First-principles data

[HISS] monoclinic HfO2 (space group P21/c), Sr on Hf's site, net spin 1 μB at charge +1 and 0 μB at charge 0, in a metastable form at charge 0 (remark: such values missed their lab check): Franck–Condon shift dFC in charge state +1, from the geometry of charge state 0 = 1.38 eV, Huang–Rhys factor S for relaxation in charge state +1 from the geometry of charge state 0 = 39, effective vibrational energy ħΩ of the charge +1 state along the +1/0 configuration coordinate = 31 meV, Franck–Condon shift dFC in charge state 0, from the geometry of charge state +1 = 1.52 eV, Huang–Rhys factor S for relaxation in charge state 0 from the geometry of charge state +1 = 40, effective vibrational energy ħΩ of the charge 0 state along the +1/0 configuration coordinate = 34 meV
[r²SCAN] 4H-silicon carbide (space group No. 186), point defect W_i, M_tot = 0 μ_B at q = +2, M_tot = 1 μ_B at q = +1 (remark: such values missed their lab check): Franck–Condon shift dFC in charge state +2, from the geometry of charge state +1 = 0.44 eV, Huang–Rhys factor S for relaxation in charge state +2 from the geometry of charge state +1 = 16, effective vibrational energy ħΩ of the charge +2 state along the +2/+1 configuration coordinate = 23 meV, Franck–Condon shift dFC in charge state +1, from the geometry of charge state +2 = 0.41 eV, Huang–Rhys factor S for relaxation in charge state +1 from the geometry of charge state +2 = 12, effective vibrational energy ħΩ of the charge +1 state along the +2/+1 configuration coordinate = 28 meV
[DD-r2SCAN] alpha-quartz silicon dioxide, Ga_Si-H_i associate, total magnetic moment 1 μB for q = -1 and 0 μB for q = -2, metastable configuration at q = -1 (remark: one charge is never the lowest (negative U); the pair isn't bound at some charges; such values missed their lab check): Franck–Condon shift dFC in charge state -1, from the geometry of charge state -2 = 2.77 eV, Franck–Condon shift dFC in charge state -2, from the geometry of charge state -1 = 2.60 eV
[DD-r2SCAN] β-Si3N4 (space group P63/m), Cr on Si's site, net spin 1 μB at charge +1 and 2 μB at charge 0 (remark: such values missed their lab check): Franck–Condon shift dFC in charge state +1, from the geometry of charge state 0 = 0.63 eV, Huang–Rhys factor S for relaxation in charge state +1 from the geometry of charge state 0 = 7.1, effective vibrational energy ħΩ of the charge +1 state along the +1/0 configuration coordinate = 77 meV, Franck–Condon shift dFC in charge state 0, from the geometry of charge state +1 = 0.71 eV, Huang–Rhys factor S for relaxation in charge state 0 from the geometry of charge state +1 = 7.9, effective vibrational energy ħΩ of the charge 0 state along the +1/0 configuration coordinate = 81 meV
[HISS] β-gallia, point defect As_O, O site, CN = 4 (Ga), d_avg = 2.01 Å, M = 0 μB (q = +3), 1 μB (q = +2), metastable at q = +2 (remark: it has rearranged away from the named sites; one charge is never the lowest (negative U); such values missed their lab check): Franck–Condon shift dFC in charge state +3, from the geometry of charge state +2 = 2.15 eV, Huang–Rhys factor S for relaxation in charge state +3 from the geometry of charge state +2 = 61, effective vibrational energy ħΩ of the charge +3 state along the +3/+2 configuration coordinate = 32 meV, effective vibrational energy ħΩ of the charge +2 state along the +3/+2 configuration coordinate = 35 meV
[HSE06] InGaZnO4 (IGZO) (space group No. 10), point defect N_O, cation-ordered model, O sublattice site surrounded by 2 Ga + 2 Zn at 1.99 Å on average, spin moment 1 μB at charge +2 and 2 μB at charge +1, higher-energy local minimum at charge +1 (remark: one charge is never the lowest (negative U); one charge would lose its carrier to a band; such values missed their lab check): Franck–Condon shift dFC in charge state +2, from the geometry of charge state +1 = 0.99 eV, Huang–Rhys factor S for relaxation in charge state +2 from the geometry of charge state +1 = 38, effective vibrational energy ħΩ of the charge +2 state along the +2/+1 configuration coordinate = 21 meV, effective vibrational energy ħΩ of the charge +1 state along the +2/+1 configuration coordinate = 17 meV, emission linewidth at 0 K for hole capture by the +1 charge state = 0.46 eV
[HSE06] Ge (germanium), point defect Ag_Ge, M_tot = 1 μ_B at q = 0, M_tot = 2 μ_B at q = -1 (remark: the spin is unsure; such values missed their lab check): Franck–Condon shift dFC in charge state 0, from the geometry of charge state -1 = 0.05 eV, Huang–Rhys factor S for relaxation in charge state 0 from the geometry of charge state -1 = 4.6, effective vibrational energy ħΩ of the charge 0 state along the 0/-1 configuration coordinate = 10 meV, Franck–Condon shift dFC in charge state -1, from the geometry of charge state 0 = 0.06 eV, Huang–Rhys factor S for relaxation in charge state -1 from the geometry of charge state 0 = 6.5, effective vibrational energy ħΩ of the charge -1 state along the 0/-1 configuration coordinate = 10 meV
[r²SCAN] Si (silicon), point defect Re_Si, M_tot = 2 μ_B at q = +1, M_tot = 1 μ_B at q = 0 (remark: one charge would lose its carrier to a band; such values missed their lab check): Franck–Condon shift dFC in charge state +1, from the geometry of charge state 0 = 0.04 eV, Huang–Rhys factor S for relaxation in charge state +1 from the geometry of charge state 0 = 1.2, effective vibrational energy ħΩ of the charge +1 state along the +1/0 configuration coordinate = 34 meV, Franck–Condon shift dFC in charge state 0, from the geometry of charge state +1 = 0.05 eV, Huang–Rhys factor S for relaxation in charge state 0 from the geometry of charge state +1 = 1.3, effective vibrational energy ħΩ of the charge 0 state along the +1/0 configuration coordinate = 35 meV
[HSE06] GaN (gallium(III) nitride), point defect Ru_Ga, total magnetic moment 3 μB for q = 0 and 4 μB for q = -1, metastable configuration at q = 0 (remark: a lower electronic state was found; the spin is unsure; such values missed their lab check): Franck–Condon shift dFC in charge state 0, from the geometry of charge state -1 = 0.69 eV, Huang–Rhys factor S for relaxation in charge state 0 from the geometry of charge state -1 = 23, effective vibrational energy ħΩ of the charge 0 state along the 0/-1 configuration coordinate = 26 meV, Franck–Condon shift dFC in charge state -1, from the geometry of charge state 0 = 0.77 eV, Huang–Rhys factor S for relaxation in charge state -1 from the geometry of charge state 0 = 24, effective vibrational energy ħΩ of the charge -1 state along the 0/-1 configuration coordinate = 28 meV
[DD-r2SCAN] zinc-blende GeSi (space group No. 216), B_Ge-Va_Si associate, ordered compound, not a random alloy, M_tot(q = 0) = 1 μB, M_tot(q = -1) = 2 μB (remark: the spin is unsure; such values missed their lab check): Franck–Condon shift dFC in charge state 0, from the geometry of charge state -1 = 0.10 eV, Huang–Rhys factor S for relaxation in charge state 0 from the geometry of charge state -1 = 10, effective vibrational energy ħΩ of the charge 0 state along the 0/-1 configuration coordinate = 10 meV, Franck–Condon shift dFC in charge state -1, from the geometry of charge state 0 = 0.13 eV, Huang–Rhys factor S for relaxation in charge state -1 from the geometry of charge state 0 = 12, effective vibrational energy ħΩ of the charge -1 state along the 0/-1 configuration coordinate = 11 meV
[DD-r2SCAN] bixbyite indium sesquioxide (space group No. 206), point defect Va_In, 6-fold O-coordinated In site, mean distance 2.19 Å, total magnetic moment 3 μB for q = +2 and 2 μB for q = +1 (remark: the same atoms are lower as another defect; the spin is unsure; such values missed their lab check): Franck–Condon shift dFC in charge state +2, from the geometry of charge state +1 = 1.06 eV, Huang–Rhys factor S for relaxation in charge state +2 from the geometry of charge state +1 = 33, effective vibrational energy ħΩ of the charge +2 state along the +2/+1 configuration coordinate = 28 meV, Franck–Condon shift dFC in charge state +1, from the geometry of charge state +2 = 1.17 eV, Huang–Rhys factor S for relaxation in charge state +1 from the geometry of charge state +2 = 33, effective vibrational energy ħΩ of the charge +1 state along the +2/+1 configuration coordinate = 31 meV
[r²SCAN] wurtzite AlN (space group P63mc), Sn on Al's site, net spin 0 μB at charge +1 and 1 μB at charge 0 (remark: one charge is never the lowest (negative U); from an extrapolated curve; such values missed their lab check): Franck–Condon shift dFC in charge state 0, from the geometry of charge state +1 = 0.88 eV, Huang–Rhys factor S for relaxation in charge state 0 from the geometry of charge state +1 = 20
[HSE06] diamond (carbon), point defect Cu_C, M_tot = 2 μ_B at q = +1, M_tot = 3 μ_B at q = 0 (remark: the spin is unsure; such values missed their lab check): Franck–Condon shift dFC in charge state +1, from the geometry of charge state 0 = 0.17 eV, Huang–Rhys factor S for relaxation in charge state +1 from the geometry of charge state 0 = 3.8, effective vibrational energy ħΩ of the charge +1 state along the +1/0 configuration coordinate = 45 meV, Franck–Condon shift dFC in charge state 0, from the geometry of charge state +1 = 0.17 eV, Huang–Rhys factor S for relaxation in charge state 0 from the geometry of charge state +1 = 3.8, effective vibrational energy ħΩ of the charge 0 state along the +1/0 configuration coordinate = 45 meV
[DD-r2SCAN] monoclinic ZrO2 (space group P21/c), Re on Zr's site, net spin 2 μB at charge -1 and 1 μB at charge -2, in a metastable form at charge -2 (remark: one charge is never the lowest (negative U); a lower electronic state was found; such values missed their lab check): Franck–Condon shift dFC in charge state -1, from the geometry of charge state -2 = 1.52 eV, Huang–Rhys factor S for relaxation in charge state -1 from the geometry of charge state -2 = 52, effective vibrational energy ħΩ of the charge -1 state along the -1/-2 configuration coordinate = 25 meV, Franck–Condon shift dFC in charge state -2, from the geometry of charge state -1 = 0.72 eV, Huang–Rhys factor S for relaxation in charge state -2 from the geometry of charge state -1 = 28, effective vibrational energy ħΩ of the charge -2 state along the -1/-2 configuration coordinate = 18 meV